Calculated properties

Crystal	Symmetry	System	Method	Surface energy γ [J m-2]
Ca3(AsO4)2	C2/c, No. 15	(113) slab	r2SCAN	0.78
Mn9Pd10Ge8	R3, No. 146	(11-20) slab	r2SCAN	1.30
Ti3BO	Pnma, No. 62	(101) slab	r2SCAN	2.49
Ti2TaO2N	Amm2, No. 38	(011) slab	r2SCAN	2.41